Compound & Space group & System & Method & Remark & Result \\
\hline
SiC & No. 216 & Fe dopant on the Si sublattice at the C-core Lomer dislocation (pure edge), Burgers vector 1/2⟨110⟩, line along ⟨110⟩, glide plane (001), core structure: 5/7 ring, one defect per 12.3 Å of line & HSE06 on r2SCAN geometries & the same calculation in r2SCAN missed its lab check in Si; the crystal between the cell's cores is strongly sheared & binding energy to the dislocation (positive if they attract, charge -1) 1.50 eV; binding energy to the dislocation (positive if they attract, charge +1) 1.31 eV \\
InP & No. 216 & interstitial H at the In core of the 60° perfect dislocation, Burgers vector 1/2⟨110⟩, line along ⟨110⟩, glide plane (111), core structure: glide set, with a 5/7 ring and a single period, one defect per 16.7 Å of line & HSE06 on r2SCAN geometries & the same calculation in r2SCAN missed its lab check in Si; includes the potential of a charged line, which depends on the cell & binding energy to the dislocation (positive if they attract, Fermi level 0.24 eV above the valence band) 0.55 eV; binding energy to the dislocation (positive if they attract, Fermi level 1.2 eV above the valence band) 1.15 eV \\
Si & Fd-3m & Ir on Si's site at the perfect screw dislocation, Burgers vector 1/2⟨110⟩, line along ⟨110⟩, core structure: glide set, reconstructed with a double period, one defect per 15.4 Å of line & DFT (r2SCAN) & this method missed its lab check & binding energy to the dislocation (positive if they attract, Fermi level 0.21 eV above the valence band) 0.47 eV; binding energy to the dislocation (positive if they attract, Fermi level 0.57 eV above the valence band) 1.06 eV \\